Calculated properties

We ran r²SCAN+rVV10 on TiN(100) on top of TiSi2(111) (Fddd) and found that its work of separation is 1.23 J/m², its shortest distance across is 1.82 Å and its contact potential is -1.73 eV. When PbZrO3(001) on top of Sr2In2O5(100) is calculated with r²SCAN+rVV10 with HSE06 band edges, the valence offset (film less substrate) is -2.57 eV and the conduction offset (film less substrate) is -1.34 eV. We ran r²SCAN+rVV10 on SrMg2Sb2(0001) on top of BaZrO3(110) and found that its work of separation is 1.02 J/m², its shortest distance across is 1.93 Å and its interface dipole is 0.836 eV. When BaSiN2(010) on top of Zr3GeO8(101) is calculated with r²SCAN+rVV10, the work of separation is 0.895 J/m², the shortest distance across is 2.32 Å and the interface dipole is -1.73 eV. We ran r²SCAN+rVV10 on single-layer ZrNCl supported on Ti(10-11) (remark: the sheet didn't stay whole) and found that its unrelaxed work of separation is 1.48 J/m², its spacing is 2.20 Å, its work function of the contact is 4.22 eV and its change of vacuum level on adding the sheet is 0.157 eV. When Fm-3m Au(100) on Ibam Na3AgO2(110) is calculated with r²SCAN+rVV10, the shortest distance across is 2.15 Å and the interface dipole is 2.54 eV. When a Cr(111)/Tm2O2S(0001) stack is calculated with r²SCAN+rVV10 with HSE06 band edges (remark: this method failed a lab check: a barrier's change between two metals on one substrate; 4f levels left out), the electron barrier is 1.23 eV and the hole barrier is 2.90 eV. When single-layer ZrSe2 supported on ZrN(100) is calculated with r²SCAN+rVV10, the unrelaxed work of separation is 1.69 J/m², the spacing is 2.78 Å, the work function of the contact is 2.20 eV and the change of vacuum level on adding the sheet is 2.76 eV.